Crystal  Symmetry  System  Method  Remark  Result
copper  Fm-3m  I_i diffusion, at rest I takes a site of Cu and pushes that atom out, under 1 bar each of HI and H2, as if the solution stayed dilute and no compound formed  RPBE + harmonic transition-state theory on rescaled r2SCAN geometries and vibrations  not checked against measurements; the small cell strains the interstitial, raising its energy; the small cell strains the saddle, raising its energy  log₁₀ of the permeability Φ (atoms m⁻¹ s⁻¹) at 100 °C -71.5; log₁₀ of the permeability Φ (atoms m⁻¹ s⁻¹) at 400 °C -31.8; log₁₀ of the permeability Φ (atoms m⁻¹ s⁻¹) at 800 °C -13.3
alpha-quartz SiO2  P3221  Hf on Si's site next to a vacancy of O, net spin 0 μB at charge +2 and 1 μB at charge +1, in a metastable form at charge +1  r²SCAN  it has rearranged away from the named sites; one charge is never the lowest (negative U); an unsure charge correction; such values missed their lab check  Franck–Condon relaxation energy in charge state +2 after a vertical transition from charge state +1 1.43 eV
zinc blende ZnSe  -  Al substituting for Zn (AlZn), charge +1, Td symmetry, atom: the defect's Al, with 4 Se as neighbours  r²SCAN  -  on-site force constant along the stiffest axis (all other atoms fixed) 10.4 eV/Å²; middle eigenvalue of the on-site force-constant matrix with all other atoms held fixed 10.3 eV/Å²; on-site IFC (softest axis, other atoms fixed) 10.3 eV/Å²
elementary step CH3NCH2* → CH3NCH* + H* at the Al/Sc-terminated (111) surface of Al3Sc  -  -  r2SCAN+rVV10//rev-vdW-DF2  not checked against measurements  ΔrE for separately adsorbed species 0.10 eV
the reaction Al(CH3CH(CH2)CH3)(acac)* → Al(acac)* + CH3CH(CH2)CH3* on Al-terminated θ-CuAl2(001)  -  acac: acetylacetonate  rev-vdW-DF2  this method missed its lab check  forward activation barrier from the adsorbed reactant 1.42 eV
Ga4NiLu  Cmcm  DFT-r2SCAN optimised structure, a0 < c0 < b0  r2SCAN + spin-orbit coupling + Boltzmann transport with a constant mean free path  the same calculation in r2SCAN missed its lab check; so anisotropic that a polycrystal's value can lie far from the mean  1/(e·abs(mean RH)) at 295 K 2.71 ×10²² cm⁻³; 295 K Hall mobility per nm of MFP 1.45 cm²/(V s)
hydroxylated monoclinic ZrO2(-111), with 4.5 bridging OH per nm²  -  reaction MoCl5 → MoCl4* + Cl* at a full inhibitor layer of acetic acid (bound by AcOH + OH* → C2H3O2* + H2O; 4.5 per nm²), less one molecule per cell,, 1.33 nm² cell  r2SCAN+rVV10  an unconfirmed saddle  reacting Mo-O distance at the transition state 2.97 Å; reacting Cl-Zr distance at the transition state 3.50 Å; reacting Mo-Cl distance at the transition state 2.38 Å
iridium  Fm-3m  defect pair of aluminum and off-center oxygen, each replacing one iridium atom,, separated by 1.79 Å, their lattice sites by 2.72 Å, no host atom adjacent to both, 2 Ir around O, 108-site supercell  r²SCAN  -  shortest O-Ir interatomic distance 2.00 Å; distance of the oxygen atom from its nominal lattice position 1.37 Å